Computed values

compound, symmetry, functional, maximum local magnetic moment [μ_B], volume magnetization μ0M [T], energy gain of the FM state over the most stable alternative spin configuration [meV per magnetic atom]
Co2Mn4O11, P-1, r²SCAN+U, 2.54, 0.00, -22